First-principles data

Task: estimate the r2SCAN+rVV10 result for a freestanding (100)-oriented monoclinic Hf$_{0.5}$Zr$_{0.5}$O$_2$ (P21/c) thin film with a thickness of 6 cation layers (Hf and Zr ordered on alternating planes, unpassivated) (remark: not checked against measurements; the k-mesh can miss a band edge).
Answer: two-surface average ionization energy (IE) 7.53 eV, electron affinity averaged over both surfaces 3.54 eV and calculated VBM–CBM gap (counting any surface states) 3.99 eV

Q: What does one-shot HSE06 on r2SCAN+rVV10 orbitals and geometries give for a freestanding (001)-oriented tetragonal ZrO$_2$ (P42/nmc) thin film with a thickness of 8 cation layers (planes indexed using lattice constants 3.6, 3.6, 5.2 Å, after adsorption of 2 H$_2$O on each face of the 26 Å² cell) (remark: not checked against measurements; it may have no barrier to the lower form; sensitive to the arrangement of H; only metastable; the k-mesh can miss a band edge)?
A: The two-surface average ionization energy (IE) is 7.35 eV, the electron affinity averaged over both surfaces is 1.69 eV and the calculated VBM–CBM gap (counting any surface states) is 5.66 eV.

Q: What does one-shot HSE06 on r2SCAN+rVV10 orbitals and geometries give for a freestanding (112)-oriented tetragonal HfO$_2$ (P42/nmc) thin film with a thickness of 8 cation layers (indices w.r.t. 3.6×3.6×5.2 Å cell, O swapped for 2 F on both sides, 1× per side per 36 Å²) (remark: this method missed its lab check; it may have no barrier to the lower form; only metastable; the k-mesh can miss a band edge)?
A: The ionization energy (IE) from the bulk VBM to the mean vacuum level of the two faces is 9.83 eV.